DFT results

| Crystal | Space group | Case | Method | Remark | Result |
|---|---|---|---|---|---|
| tetragonal B2GaInN4 | I-42m | neutral Ga_B, supercell size: 72 atoms, reference: pure elements | MS2 | doubtful: it includes the strain energy of another functional's geometry | formation energy -0.38 eV |
| hexagonal Au5Cu | P-62m | neutral Vac_Au (next to 10 Au and 2 Cu), supercell of 36 atoms | N12 | - | density of states within about 0.4 eV of the Fermi level 0.319 states/eV per atom |
| CaLaCuTe3 | Cmcm | Hg substituting for Cu, 1 in 6 | r²SCAN+D4 | doubtful | substitution energy 1.11 eV |
| monoclinic Al4Cu4S4SeTe3 | Pm | - | DFT-LDA | doubtful: it includes the strain energy of another functional's geometry | energy of mixing from CuAlSTe and CuAlSSe in the Ama2 structure -1.052 meV/atom |
| tetragonal P2Rh2Sr | I4/mmm | neutral Vac_Sr, supercell of 25 atoms | HSE | - | density of states within about 0.4 eV of the Fermi level 0.429 states/eV per atom |
| MgNi2Cu3 | P6/mmm | - | HSE | - | density of states within about 0.4 eV of the Fermi level 0.317 states/eV per atom |
| trigonal Pt3S2Se2Te2 | P3m1 | P_S (site 2 of 2), 1 in every 8 substituted | OFR2 | - | density of states within about 0.4 eV of the Fermi level 0.285 states/eV per atom |
| hexagonal La5OSn3 | P6_3/mcm | P_O, 1 in every 4 substituted | GGA-PBEsol | - | density of states within about 0.4 eV of the Fermi level 0.734 states/eV per atom |